First-principles data

[PET-OMat-S (machine-learned potential)] alpha-Sn (Fd-3m): highest zone-center phonon frequency of the computed cell = 178.0 1/cm